Computed values

formula & case & theory & remark & result \\
\hline
acid dissociation [As(OH)3] ⇌ [AsO(OH)2]⁻ + H⁺ in water & - & ωB97M-V/SMD//B3LYP-D4 with 12 explicit outer waters plus a DLPNO-CCSD(T) correction found without them & the same calculation in ωB97M-V/SMD missed its lab check; the method's mean absolute error on like measurements is 1.9 log units; a structure keeps a stray imaginary mode & negative base-10 logarithm of the acid dissociation constant at 25 °C 9.1 \\
aqueous-phase deprotonation [ZrF(OH)(H2O)6]²⁺ → [ZrF(OH)2(H2O)4]⁺ + H⁺ + H2O & - & DLPNO-CCSD(T)/CBS//B3LYP-D4 plus ωB97M-V/SMD solvation with no outer waters and a literature proton hydration energy & the same calculation in ωB97M-V/SMD missed its lab check; the method's mean absolute error on like measurements is 4.4 log units & negative base-10 logarithm of the acid dissociation constant at 25 °C -1.8 \\
the aqueous equilibrium [Ru(OH)4(H2O)2] ⇌ [Ru(OH)5(H2O)]⁻ + H⁺ & - & ωB97M-V/C-PCM//B3LYP-D4 with no outer waters and a literature proton hydration energy & the same calculation in ωB97M-V/SMD missed its lab check & negative base-10 logarithm of the acid dissociation constant at 25 °C 7.7 \\
formation of [Ge(HPO4)(OH)3]⁻ from aqueous [Ge(H2PO4)(OH)3(H2O)] with release of H2O and H⁺ & ligand, in any protonation state: phosphate & PBE0-D3(BJ)/SMD//B3LYP-D4 with 12 explicit outer waters & the same calculation in ωB97M-V/SMD missed its lab check; the method's mean absolute error on like measurements is 2.2 log units & negative base-10 logarithm of the acid dissociation constant at 25 °C 1.8 \\
ionization equilibrium [MnCl(H2O)5]⁺ ⇌ H⁺ + [MnCl(OH)(H2O)4] in aqueous media & - & ωB97M-V/C-PCM//B3LYP-D4 with no outer waters and a literature proton hydration energy & the same calculation in ωB97M-V/SMD missed its lab check; a structure keeps a stray imaginary mode & negative base-10 logarithm of the acid dissociation constant at 25 °C 11.5 \\
acid dissociation [AuCl3(H2O)] ⇌ [AuCl3(OH)]⁻ + H⁺ in water & - & ωB97M-V/SMD//B3LYP-D4 with no outer waters and a literature proton hydration energy & this method missed its lab check; the method's mean absolute error on like measurements is 4.1 log units & negative base-10 logarithm of the acid dissociation constant at 25 °C -4.2; ΔG° of reaction at 25 °C -24.2 kJ mol⁻¹ \\
acid dissociation [NbO(OH)3(H2O)2] ⇌ [NbO(OH)4(H2O)]⁻ + H⁺ in water & - & DLPNO-CCSD(T)/CBS//B3LYP-D4 plus ωB97M-V/SMD solvation with no outer waters and a literature proton hydration energy & the same calculation in ωB97M-V/SMD missed its lab check; the method's mean absolute error on like measurements is 4.4 log units & negative base-10 logarithm of the acid dissociation constant at 25 °C 9.1 \\
conversion of aqueous [Zn(C2H7NO)(H2O)4]²⁺ to [Zn(C2H7NO)(OH)(H2O)]⁺ and H⁺ accompanied by loss of 2 H2O molecules & ligand, in any protonation state: ethanolamine & ωB97M-V/SMD//B3LYP-D4 with 12 explicit outer waters & this method missed its lab check; the method's mean absolute error on like measurements is 1.6 log units & negative base-10 logarithm of the acid dissociation constant at 25 °C 11.9; ΔG° of reaction at 25 °C 67.9 kJ mol⁻¹ \\
reaction [Ru(C2H8N2)(H2O)4]³⁺ ⇌ [Ru(C2H8N2)(OH)(H2O)3]²⁺ + H⁺ in aqueous solution & ligand, in any protonation state: ethylenediamine & PBE0-D3(BJ)/SMD//B3LYP-D4 with no outer waters and a literature proton hydration energy & the same calculation in ωB97M-V/SMD missed its lab check; the method's mean absolute error on like measurements is 4.1 log units & negative base-10 logarithm of the acid dissociation constant at 25 °C -2.8 \\
reversible dissociation of C5H8O2(aq) to C5H7O2⁻(aq) and H⁺(aq) & ligand, in any protonation state: acetylacetonate & PBE0-D3(BJ)/SMD//B3LYP-D4 with 12 explicit outer waters & the method's mean absolute error on like measurements is 1.6 log units & negative base-10 logarithm of the acid dissociation constant at 25 °C 6.7 \\
the aqueous equilibrium [Si(H3SiO4)2(OH)2] ⇌ [Si(H2SiO4)(H3SiO4)(OH)2]⁻ + H⁺ & ligand, in any protonation state: silicate & r²SCAN-D4/SMD//B3LYP-D4 with 12 explicit outer waters & the same calculation in ωB97M-V/SMD missed its lab check; the method's mean absolute error on like measurements is 2.6 log units & negative base-10 logarithm of the acid dissociation constant at 25 °C 2.3 \\
formation of [CoCl2(OH)(H2O)2]⁻ from aqueous [CoCl2(H2O)4] with release of H2O and H⁺ & - & LC-ωPBE-D3(BJ)/SMD//B3LYP-D4 with no outer waters and a literature proton hydration energy & the same calculation in ωB97M-V/SMD missed its lab check; the method's mean absolute error on like measurements is 4.1 log units & negative base-10 logarithm of the acid dissociation constant at 25 °C 10.2 \\